Computed values

compound & space group & case & theory & remark & result \\
\hline
zinc-blende GaAs & F-43m & N on As's site next to Zn on Ga's site, charge -1, C3v symmetry, local vibrational mode: the 2nd highest of 2 & DFT (r2SCAN) & - & isotope shift of the harmonic wavenumber (¹⁵N in place of ¹⁴N at the defect's N) -13.4 cm-1 \\
aqueous species Sc(C2H4NO2)2(H2O)3⁺ & - & capped octahedral, singlet, ligand bound by 2 amine N and 2 carboxyl O; ligand, in any protonation state: glycinate & B3LYP-D4/C-PCM with no outer waters & - & O-H bond length of the most positive H 0.971 Å; zero-point energy 563.0 kJ/mol; coordination number of Sc 7 \\
non-crystalline In-Ga oxide of metal composition In:Ga = 1:5 & - & Ga atom (neighbours O at 1.81, 1.82, 1.86 and 1.92 Å; nearest metal Ga at 2.76 Å; 2.17 Å from the defect) at an O vacancy (charge +2; the missing O was bonded to 1 In and 2 Ga; nearest metals Ga at 2.2 Å, In at 2.3 Å, Ga at 2.7 Å, Ga at 2.9 Å and Ga at 3.3 Å) & LAK on r2SCAN geometries & such values missed their lab check; a learned potential made the glass; the sign means little, as η is near 1 & quadrupole coupling C_Q of ⁷¹Ga 21.4 MHz; field-gradient asymmetry η 0.98 \\
otherwise H-covered Si(001)-2×1 & - & band of the antisymmetric Si-H stretch of SiH3 bonded to Ge (2 modes per cell) at the reacting site after the step SiH3CH3(g) → SiH3* + CH3* (at neighbouring atoms of two dimers in one row (bare Ge and bare Ge)), 2.4 nm² cell & r2SCAN+rVV10 & not checked against measurements; the product may have lower forms & infrared intensity (per cell, field normal to the surface) 7.0 km/mol \\